Simulation summary

| Formula | Case | Theory | Remark | ΔE_elec of reaction [eV] | Reaction Gibbs energy at 200 °C with all gaseous species at partial pressures of 1 bar [eV] | Reaction Gibbs energy at 300 °C with all gaseous species at partial pressures of 1 bar [eV] | Reaction Gibbs energy at 400 °C with all gaseous species at partial pressures of 1 bar [eV] |
|---|---|---|---|---|---|---|---|
| reaction 2 Co(iPr-amd)2(g) + SiHCl3(g) + H2(g) → Co2Si(s) + 3 HiPr-amd(g) + CH3CH(CH3)NCCH2(g) + CH3CN(g) + 1/2 C2H4(g) + 3 HCl(g) | HiPr-amd: N,N'-diisopropylacetamidine, iPr-amd: N,N'-diisopropylacetamidinate | rev-vdW-DF2 | this method missed its lab check, putting depositions too far uphill | 1.17 | -2.87 | -3.66 | -4.44 |
| the reaction Co(tmeda)Cl2(g) + 2/3 NH3(g) → Co(s) + CH3N(CH3)CHCHN(CH3)CH3(g) + H2(g) + 1/3 N2(g) + 2 HCl(g) | tmeda: tetramethylethylenediamine | RPBE//rev-vdW-DF2 | this method missed its lab check, putting depositions too far uphill | 1.92 | -0.32 | -0.68 | -1.05 |
| the reaction HfCp2Cl2(g) + 0.7674 Si2H6(g) → HfSi(s) + 1.581 CpH(g) + 0.5349 SiCl2(g) + 1.047 C2H4(g) + 0.9302 HCl(g) | - | r²SCAN+rVV10//rev-vdW-DF2 | this method missed its lab check, putting depositions too far uphill | 3.62 | 2.02 | 1.67 | 1.33 |
| reaction Ir(hfac)(CO)2(g) + 8 O3(g) + 5/2 H2(g) → Ir(s) + 5 CO2(g) + 2 CO(g) + 8 O2(g) + 6 HF(g) | hfac: hexafluoroacetylacetonate | r²SCAN+rVV10//rev-vdW-DF2 | this method missed its lab check, putting depositions too far uphill | -32.07 | -38.69 | -40.11 | -41.51 |
| reaction of RuO₄(g) with 4/3 SiH₄(g) to give Ru(s), 4/3 SiO(g) and 8/3 H₂O(g) | - | r²SCAN+rVV10//rev-vdW-DF2 | this method missed its lab check, putting depositions too far uphill | -4.85 | -5.76 | -6.02 | -6.28 |
| reaction TiI4(g) + N2H4(g) → TiN(s) + 1/2 N2(g) + 4 HI(g) | - | r²SCAN+rVV10//rev-vdW-DF2 | this method missed its lab check, putting depositions too far uphill | 0.64 | -1.41 | -1.71 | -2.02 |
| reaction WCl₅(g) + 5/4 N₂H₄(g) → W(s) + 5/4 N₂(g) + 5 HCl(g), per W atom deposited | - | RPBE//rev-vdW-DF2 | this method missed its lab check, putting depositions too far uphill | 0.03 | -3.06 | -3.58 | -4.10 |
| the reaction 5 TiF4(g) + 24 SiH2Cl2(g) → Ti5Si3(s) + 5 SiF4(g) + 16 SiHCl3(g) + 16 H2(g) | - | RPBE//rev-vdW-DF2 | this method missed its lab check, putting depositions too far uphill | -0.82 | -3.37 | -3.79 | -4.27 |
| reaction Cu(P(CH3)3)Cp(g) + 25/2 O3(g) → Cu(s) + P(CH3)3(g) + 5 CO2(g) + 25/2 O2(g) + 5/2 H2O(g) | - | rev-vdW-DF2 | this method missed its lab check, putting depositions too far uphill | -43.16 | -48.00 | -49.05 | -50.08 |
| reaction Pt(CH3)2(cod)(g) + 11 H2(g) → Pt(s) + 10 CH4(g) | cod: 1,5-cyclooctadiene | r²SCAN+rVV10//rev-vdW-DF2 | this method missed its lab check, putting depositions too far uphill | -11.03 | -9.11 | -9.02 | -8.88 |
| the reaction Mo((CH3)3CN)2(N(CH3)2)2(g) + 12 HCOOH(g) → Mo(s) + 2 CH3C(CH2)CH3(g) + 8 CO2(g) + 8 CO(g) + 13 H2(g) + 4 NH3(g) | - | RPBE//rev-vdW-DF2 | this method missed its lab check, putting depositions too far uphill | 6.63 | -10.37 | -13.25 | -16.16 |
| reaction Rh(acac)(cod)(g) → Rh(s) + 11/2 C2H2(g) + 2 CO(g) + 4 H2(g) | acac: acetylacetonate, cod: 1,5-cyclooctadiene | rev-vdW-DF2 | this method missed its lab check, putting depositions too far uphill | 16.73 | 7.42 | 5.79 | 4.16 |
| reaction Co(EtCp)2(g) + H2(g) + 2 SiH4(g) → CoSi2(s) + 7 C2H4(g) | - | optB88-vdW//rev-vdW-DF2 | this method missed its lab check, putting depositions too far uphill | 0.25 | -1.91 | -2.44 | -2.96 |
| reaction Ni(tmeda)Cl2(g) + chd(g) → Ni(s) + tmeda(g) + C6H6(g) + 2 HCl(g) | chd: 1,3-cyclohexadiene, tmeda: tetramethylethylenediamine | RPBE//rev-vdW-DF2 | this method missed its lab check, putting depositions too far uphill | 0.06 | -1.67 | -1.97 | -2.27 |
| reaction Cu(hfac)(cod)(g) + 1/2 [AlI3]2(g) + 10 H2(g) → CuAl(s) + cod(g) + CH3CCH(g) + C2H4(g) + 2 H2O(g) + 6 HF(g) + 3 HI(g) | cod: 1,5-cyclooctadiene, hfac: hexafluoroacetylacetonate | r²SCAN+rVV10//rev-vdW-DF2 | this method missed its lab check, putting depositions too far uphill | 0.34 | -1.64 | -2.26 | -2.84 |
| reaction 8 ZrCpCl3(g) + SiCl4(g) + 20/3 H2(g) → ZrSi(s) + 7 ZrCl4(g) + 20/3 C2H4(g) + 40/3 C2H2(g) | - | optB88-vdW//rev-vdW-DF2 | this method missed its lab check, putting depositions too far uphill | 34.24 | 23.53 | 21.40 | 19.29 |
| reaction ZrCp2Cl2(g) + 2 SiCl4(g) + 10 H2(g) → ZrSi2(s) + 5 C2H4(g) + 10 HCl(g) | - | optB88-vdW//rev-vdW-DF2 | this method missed its lab check, putting depositions too far uphill | 9.66 | 7.79 | 7.26 | 6.76 |
| reaction ScI₃(gas) + 5/4 Si₂H₆(gas) ⟶ ScSi(solid) + 3/2 SiI₂(gas) + 15/4 H₂(gas) | - | RPBE//rev-vdW-DF2 | this method missed its lab check, putting depositions too far uphill | 2.32 | 0.62 | 0.31 | -0.01 |
| reaction 2 NiCp(NO)(g) + 15/2 Al(CH3)2Cl(g) → Ni2Al3(s) + 2 AlCp(g) + 5/2 AlCl3(g) + 2 CO(g) + 3 H2(g) + N2(g) + 13 CH3(g) | - | optB88-vdW//rev-vdW-DF2 | this method missed its lab check, putting depositions too far uphill | 22.19 | 12.08 | 10.36 | 8.65 |
| net deposition reaction 5MoI₄(g) + 8SiH₃CH₃(g) = Mo₅Si₃(s) + 5SiI₄(g) + 8H₂(g) + 8CH₄(g) | - | r²SCAN+rVV10//rev-vdW-DF2 | this method missed its lab check, putting depositions too far uphill | -12.92 | -15.58 | -16.16 | -16.73 |
| reaction 2 Ta(CH3)3Cl2(g) + 13/4 [AlH(CH3)2]2(g) → Ta2Al(s) + 3/2 Al(CH3)3(g) + 4 Al(CH3)2Cl(g) + 13/2 CH4(g) | - | rev-vdW-DF2 | this method missed its lab check, putting depositions too far uphill | -5.49 | -9.33 | -10.19 | -11.01 |
| reaction CoCp2(g) + 2 Si2Cl6(g) + H2(g) → CoSi(s) + 3 SiCl4(g) + 2 CpH(g) | - | RPBE//rev-vdW-DF2 | this method missed its lab check, putting depositions too far uphill | -1.89 | -2.38 | -2.50 | -2.60 |